DFT results

## yttrium aluminum hydride (YAlH6) (R-3m), temperature: 600, doping: 21
r2SCAN's bands with HSE06's correction to the gap (with spin-orbit coupling) results
theoretical band gap with spin-orbit coupling, negative for an overlap: 3.09 eV

## SrMgSbH (P3m1), temperature: 600, doping: 20
r2SCAN's bands with HSE06's correction to the gap (with spin-orbit coupling) results
theoretical band gap with spin-orbit coupling, negative for an overlap: 1.97 eV